First-principles data

r2SCAN-D4/SMD//B3LYP-D4 predicts that the aqueous cleavage of the Si-N bond of Si(CH2SiH3)(OH)2-NHSiH3 (a cluster model of SiCN) by H3PO4 with H3O⁺ (3 further explicit waters, etchant at 1 mol/L, its parts already together, associative path) (remark: this method missed its lab check) has a relative Gibbs energy of the pre-reactive complex (25 °C, separated reactants as zero) of 10.6 kJ/mol, a free energy of the Si–O bond-forming transition state TS1 relative to the isolated reactants at 25 °C of 40.4 kJ/mol, a Gibbs energy of the addition intermediate at 25 °C measured from the isolated reactants of 11.4 kJ/mol and a relative free energy of the product complex (PC) at 25 °C, with the sum of the isolated reactants set to zero of -51.0 kJ/mol.

PBE0-D3(BJ)/SMD//B3LYP-D4 gives F⁻-mediated splitting of Ge(OH)3-OGe(OH)3 (GeO2 model cluster) at its Ge–O bond under aqueous conditions (6 further explicit waters, etchant at 1 mol/L, associative path) (remark: this method missed its lab check) a relative Gibbs energy of the pre-reactive complex (25 °C, separated reactants as zero) of -13.6 kJ/mol, a free energy of the Ge–F bond-forming transition state TS1 relative to the isolated reactants at 25 °C of 8.9 kJ/mol, a Gibbs energy of the addition intermediate at 25 °C measured from the isolated reactants of -15.7 kJ/mol, a relative free energy of TS2 at 25 °C (Ge-O cleavage, separated reactants taken as zero) of 31.2 kJ/mol and a relative free energy of the product complex (PC) at 25 °C, with the sum of the isolated reactants set to zero of -0.5 kJ/mol.

ωB97M-V/SMD//B3LYP-D4 predicts that HCl-induced splitting of Cd(OH)(H2O)2-SeH (CdSe model cluster) at its Cd–Se bond under aqueous conditions (3 further explicit waters, etchant at 1 mol/L, its parts already together, a path on which the metal first binds the new group) (remark: this method missed its lab check; includes the metal's uptake of water; the metal may hold too few waters) has a relative Gibbs energy of the pre-reactive complex (25 °C, separated reactants as zero) of -77.0 kJ/mol, a Gibbs free energy change from the isolated reactants to the first transition state, where the cadmium–chlorine bond forms and the cadmium–oxygen bond breaks, at 25 °C of -68.3 kJ/mol, a ΔG of the intermediate vs. separated reactants (bond intact, new ligand other than H2O on the metal, 25 °C) of -90.4 kJ/mol, a relative free energy of TS2 at 25 °C (Cd-Se cleavage, separated reactants taken as zero) of -42.6 kJ/mol and a relative free energy of the product complex (PC) at 25 °C, with the sum of the isolated reactants set to zero of -52.3 kJ/mol.

r2SCAN-D4/SMD//B3LYP-D4 gives the aqueous cleavage of the Si-H bond of SiH-H on an edge of a ten-atom cage cut from silicon and capped with H, as on a (100) face (a cluster model of silicon) by water (helped by NH3) (3 further explicit waters, etchant at 1 mol/L, associative path) (remark: this method missed its lab check) a relative Gibbs energy of the pre-reactive complex (25 °C, separated reactants as zero) of 27.0 kJ/mol, a ΔG at 25 °C from the separated reactants to the first transition state (Si–O bond formation with hydrogen transfer) of 70.2 kJ/mol, a Gibbs energy of the addition intermediate at 25 °C measured from the isolated reactants of 52.0 kJ/mol, a ΔG‡ of TS2 (Si–H scission with H transfer, 25 °C) measured from the separated reactants of 79.4 kJ/mol and a relative free energy of the product complex (PC) at 25 °C, with the sum of the isolated reactants set to zero of -38.2 kJ/mol.